[transition-state theory on HSE06-D3(BJ)//r²SCAN+rVV10] amorphous Si3N4 with 4.3×10¹⁴ cm⁻² NH2 and 4.3×10¹⁴ cm⁻² NH, H2 adsorbed on a full inhibitor layer of acetic acid (bound by AcOH + NH2* → C2H3O2* + NH3; 4.3 per nm²), surface cell area 1.16 nm², p = 10 Pa (remark: r2SCAN+rVV10 missed its lab check on layers' densities and losses; one patch of a glass that a learned potential made; the slab has a lower form): log10 of the equilibrium fractional coverage by the intact molecule, ignoring reactions (250 °C) = -7.3
[transition-state theory on rev-vdW-DF2//r²SCAN+rVV10] a-SiO2 with a surface OH coverage of 4.1 per nm², tricarbonyl(1,3-cyclohexadiene)ruthenium adsorbed on a full inhibitor layer of butylphosphonic acid (bound by BuPO3H2 + OH* → PC4H10O3* + H2O; 3.4 per nm²), less one molecule per cell,, surface cell area 1.45 nm², p = 10 Pa (remark: not checked against measurements; one patch of a glass that a learned potential made; the slab has a lower form; with estimated vibrations): log10 of the equilibrium fractional coverage by the intact molecule, ignoring reactions (250 °C) = -8.0
[transition-state theory on rev-vdW-DF2//r²SCAN+rVV10] a-Al2O3 with a surface OH coverage of 7.2 per nm², bis(tert-butylimido)bis(dimethylamido)molybdenum adsorbed on a full inhibitor layer of (dimethylamino)trimethylsilane (bound by SiMe3(NMe2) + H* → SiC3H9* + C2H7N; 2.7 per nm²), less one molecule per cell,, surface cell area 1.11 nm², p = 10 Pa (remark: not checked against measurements; crowded by its periodic images; one patch of a glass that a learned potential made; the slab has a lower form; with estimated vibrations): log10 of the equilibrium fractional coverage by the intact molecule, ignoring reactions (250 °C) = -7.2
[transition-state theory on r²SCAN+rVV10] Ru(0001) (clean surface), H2O adsorbed on a full inhibitor layer of acetylacetone (enol) (bound by Hacac → C5H7O2* + ½ H2; 2.5 per nm²), surface cell area 1.57 nm², p = 10 Pa (remark: this method missed its lab check on layers' densities and losses): log10 of the equilibrium fractional coverage by the intact molecule, ignoring reactions (250 °C) = -6.8
[transition-state theory on rev-vdW-DF2//r²SCAN+rVV10] Mo(110) (clean surface), Mo(CO)6 adsorbed on a full inhibitor layer of benzotriazole (bound by benzotriazole → C6H5N3*; 2.0 per nm²), less one molecule per cell,, surface cell area 1.54 nm², p = 10 Pa (remark: not checked against measurements; the adsorbed molecule has taken so much charge that it has all but reacted; with estimated vibrations): log10 of the equilibrium fractional coverage by the intact molecule, ignoring reactions (250 °C) = 0.0
[transition-state theory on rev-vdW-DF2//r²SCAN+rVV10] AlN(0001), with NH2 on three in four of the top Al atoms and NH3 on the rest, bis(cyclopentadienyl)ruthenium adsorbed, 1.00 nm² cell, gas at 10 Pa (remark: not checked against measurements; the polar slab has an unscreened field): log10 of the equilibrium fractional coverage by the intact molecule, ignoring reactions (250 °C) = -8.6
[transition-state theory on rev-vdW-DF2//r²SCAN+rVV10] bare W(110), tricarbonyl(cycloheptatriene)molybdenum adsorbed on a full inhibitor layer of acetic acid (bound by AcOH → C2H3O2* + ½ H2; 7.4 per nm²), less one molecule per cell,, 1.48 nm² cell, gas at 10 Pa (remark: not checked against measurements; with estimated vibrations): log10 of the equilibrium fractional coverage by the intact molecule, ignoring reactions (250 °C) = -10.6
[transition-state theory on rev-vdW-DF2//r²SCAN+rVV10] clean TiN(100), bis(ethylcyclopentadienyl)ruthenium adsorbed on a full inhibitor layer of trimethoxy(phenyl)silane (bound by SiPh(OMe)3 → SiC8H11O2* + CH3O*; 1.1 per nm²), less one molecule per cell,, surface cell area 1.78 nm², p = 10 Pa (remark: not checked against measurements; with estimated vibrations): log10 of the equilibrium fractional coverage by the intact molecule, ignoring reactions (250 °C) = -4.8
[transition-state theory on ωB97M-V//r²SCAN+rVV10] hydroxylated (-111) surface of monoclinic ZrO2, with 4.5 bridging OH groups per nm², bis(ethylcyclopentadienyl)ruthenium adsorbed on a full inhibitor layer of bis(dimethylamino)dimethylsilane (bound by SiMe2(NMe2)2 + H* → SiC4H12N* + C2H7N; 2.3 per nm²), surface cell area 1.33 nm², p = 10 Pa (remark: not checked against measurements; the reference layer relaxed to a lower form; with estimated vibrations): log10 of the equilibrium fractional coverage by the intact molecule, ignoring reactions (250 °C) = -8.8
[transition-state theory on optB88-vdW//r²SCAN+rVV10] Co(0001) (clean surface), tricarbonyl(trimethylenemethane)ruthenium adsorbed on a full inhibitor layer of ethanol (bound by EtOH → C2H5O* + ½ H2; 5.4 per nm²), surface cell area 1.47 nm², p = 10 Pa (remark: not checked against measurements; with estimated vibrations): log10 of the equilibrium fractional coverage by the intact molecule, ignoring reactions (250 °C) = -9.8
[transition-state theory on r²SCAN+rVV10] a-HfO2 with a surface OH coverage of 6.7 per nm², (cyclopentadienyl)tris(dimethylamido)hafnium adsorbed on a full inhibitor layer of hexanethiol (bound by HexSH + OH* → C6H13S* + H2O; 4.2 per nm²), less one molecule per cell,, surface cell area 1.19 nm², p = 10 Pa (remark: not checked against measurements; one patch of a glass that a learned potential made; the reference layer relaxed to a lower form; with estimated vibrations): log10 of the equilibrium fractional coverage by the intact molecule, ignoring reactions (250 °C) = -7.4
[transition-state theory on rev-vdW-DF2//r²SCAN+rVV10] a-TiO2 with a surface OH coverage of 4.1 per nm², tricarbonyl(trimethylenemethane)ruthenium adsorbed on a full inhibitor layer of acetic acid (bound by AcOH + OH* → C2H3O2* + H2O; 4.1 per nm²), less one molecule per cell,, surface cell area 1.46 nm², p = 10 Pa (remark: not checked against measurements; one patch of a glass that a learned potential made; with estimated vibrations): log10 of the equilibrium fractional coverage by the intact molecule, ignoring reactions (250 °C) = -7.8
[transition-state theory on rev-vdW-DF2//r²SCAN+rVV10] a-Ta2O5 with a surface OH coverage of 4.7 per nm², bis(ethylcyclopentadienyl)ruthenium adsorbed on a full inhibitor layer of trimethoxy(propyl)silane (bound by Si(nPr)(OMe)3 + H* → SiC5H13O2* + CH4O; 1.6 per nm²), less one molecule per cell,, surface cell area 1.27 nm², p = 10 Pa (remark: not checked against measurements; one patch of a glass that a learned potential made; the slab has a lower form; with estimated vibrations): log10 of the equilibrium fractional coverage by the intact molecule, ignoring reactions (250 °C) = -5.4
[transition-state theory on optB88-vdW//r²SCAN+rVV10] Ir(111) (clean surface), tricarbonyl(trimethylenemethane)ruthenium adsorbed, surface cell area 1.02 nm², p = 10 Pa (remark: not checked against measurements; the adsorbed molecule has a nearly broken bond): log10 of the equilibrium fractional coverage by the intact molecule, ignoring reactions (250 °C) = 0.0